Computed values

crystal & space group & system & functional & remark & result \\
\hline
HfZrO₄ (hafnium zirconium oxide) & No. 65 & Ce incorporated on the Hf sublattice & HSE06 & - & distance from the Ce atom to its nearest neighbour, O (charge 0) 2.19 Å; displacement of the Ce atom from the lattice site (charge 0) 0.00 Å; distance from the Ce atom to its nearest neighbour, O (charge -1) 2.27 Å; displacement of the Ce atom from the lattice site (charge -1) 0.00 Å \\
Pb2ZrTiO6 & R3m & Ce on Ti's site & HSE06 & this charge state isn't settled & distance from the Ce atom to its nearest neighbour, O (charge 0) 2.13 Å; displacement of the Ce atom from the lattice site (charge 0) 0.05 Å; distance from the Ce atom to its nearest neighbour, O (charge -1) 2.24 Å; displacement of the Ce atom from the lattice site (charge -1) 0.02 Å; distance from the Ce atom to its nearest neighbour, O (charge -2) 2.23 Å; displacement of the Ce atom from the lattice site (charge -2) 0.03 Å \\